First-principles data

With DFT (LDA), we obtain for alpha-TiPt a density of states within about 0.4 eV of the Fermi level of 1.043 states/eV per atom.
With AM05, we obtain for SrMg4AgZn2 (R-3m) a density of states within about 0.4 eV of the Fermi level of 0.428 states/eV per atom.
Calculations on Mg2RuGa3 (R-3m) with hybrid DFT (HSE06) yield a density of states within about 0.4 eV of the Fermi level of 0.318 states/eV per atom.
With MS1, we obtain for Ba2IrO4 (I4/mmm) a density of states within about 0.4 eV of the Fermi level of 0.458 states/eV per atom.
Calculations on Sc4BiTe3 (I4/mmm) with HISS yield a density of states within about 0.4 eV of the Fermi level of 0.503 states/eV per atom.
With r²SCAN+SOC, we obtain for a neutral Hf vacancy (16-fold site) in Hf2RuSi2 (C2/m) (30-atom cell) a density of states within about 0.4 eV of the Fermi level of 0.479 states/eV per atom.
With HSE12s, we obtain for Mg3Y3IrPt2 (P31m) a density of states within about 0.4 eV of the Fermi level of 0.572 states/eV per atom.
Calculations on U3Cu4Ge4 (C2/m) with DFT (PBEsol) yield a density of states within about 0.4 eV of the Fermi level of 1.597 states/eV per atom, a spin polarisation near the Fermi level of 75.21 % and a largest spin moment on one atom of 1.992 μB.